Computed values

La4O (space group R-3m, no. 166), nitrogen incorporated on the oxygen sublattice (NO), site fraction 1/7 | MACE-MPA-0 (machine-learned potential) | substitution energy 3.07 eV
(100)-oriented SrMg4 surface (space group I4/m, no. 87), 10.8 Å thick film | vdW-DF-cx (remark: doubtful: the cells may differ in a second way, such as a distortion that only some of them made, so their differences needn't come from the stated change) | N(E) within ~0.2 eV of EF 0.619 states/eV per atom
AuSb (space group Pnma, no. 62), indium incorporated on the antimony sublattice (InSb), site fraction 1/16 | HISS | N(E) within ~0.4 eV of EF 0.310 states/eV per atom
LaY5As6 (space group C2/m), (010) surface, 12.3 Å film | hybrid DFT (HSE06) (remark: doubtful: it includes the strain energy of another functional's geometry) | surface formation energy 1.44 J/m2